Computed values

| crystal | symmetry | system | method | remark | E$_{f}$ [eV] |
|---|---|---|---|---|---|
| ZrI$_{2}$Cl | Amm2, orthorhombic | neutral I vacancy defect (site 3 of 3), 32-atom cell, from the pure elements | r2SCAN+D3(BJ) | - | 3.61 |
| Ba$_{4}$Ag$_{2}$Ga | R$\bar{3}$m, rhombohedral | neutral Ga vacancy defect, 28-atom cell, from the pure elements | SevenNet-l3i5 (machine-learned potential) | - | 0.47 |
| YCuZnAl2 | I4mm | neutral Al-on-Y antisite, 25-atom cell, from the pure elements | DFT-r2SCAN | - | 3.42 |
| In5GaAs3Sb3 | Cm | neutral Sb vacancy (next to 4 In), 36-atom cell, from the pure elements | DFT-r2SCAN | doubtful | 2.21 |
| CaPb$_{4}$S$_{5}$ | I4/m, tetragonal | neutral S vacancy defect (next to 2 Ca and 4 Pb), 40-atom cell, from the pure elements | DFT (LDA) | - | 3.01 |
| Zr$_{3}$TiS$_{8}$ | - | neutral S vacancy defect (next to 1 Ti and 2 Zr) in a sheet, 36-atom cell, from the pure elements | DFT-r2SCAN | - | 2.36 |
| Sr2Ca6IrPd | Fm-3m | neutral Sr-on-Ca antisite, 40-atom cell, from the pure elements | PET-OMAD-S (machine-learned potential) | - | 0.20 |
| RbLiZnSe$_{2}$ | I$\bar{4}$m2, tetragonal | neutral antisite Zn on the Li sublattice, 25-atom cell, from the pure elements | DFT-r2SCAN | - | 3.10 |
| InAlPSb | R3m, rhombohedral | neutral P vacancy defect (next to 4 Al), 32-atom cell, from the pure elements | DFT (LDA) | doubtful: it includes the strain energy of another functional's geometry | 3.40 |
| Sr3Rh2Cu | R-3c | neutral Cu interstitial, 24-atom cell, from the pure elements | r2SCAN+SOC | doubtful: it includes the strain energy of another functional's geometry | 0.60 |
| Sn$_{3}$Ge$_{2}$ | I$\bar{4}$m2, tetragonal | neutral antisite Ge on the Sn sublattice (site 2 of 3), 30-atom cell, Sn-rich | PET-OMat-S (machine-learned potential) | - | -0.05 |
| Ba$_{2}$NH | R3m, rhombohedral | neutral H vacancy defect, 28-atom cell, from the pure elements | mBEEF | doubtful: it includes the strain energy of another functional's geometry | 1.04 |
| CaPd$_{2}$SiP | I4mm, tetragonal | neutral Si vacancy defect, 25-atom cell, from the pure elements | TM | doubtful: it includes the strain energy of another functional's geometry | 2.11 |
| CaPd$_{2}$Ag$_{4}$ | I4/mmm, tetragonal | neutral antisite Pd on the Ag sublattice, 28-atom cell, from the pure elements | optB88-vdW | doubtful: it includes the strain energy of another functional's geometry | -0.34 |
| TaTi$_{3}$C$_{4}$ | Cmmm, orthorhombic | neutral Ti vacancy defect (site 1 of 2), 32-atom cell, from the pure elements | r2SCAN+D3(BJ)-ATM+SOC | doubtful: it includes the strain energy of another functional's geometry | 8.33 |
| Zn3AsBr2I | Pm | neutral I interstitial, 28-atom cell, from the pure elements | DFT-r2SCAN | - | 1.27 |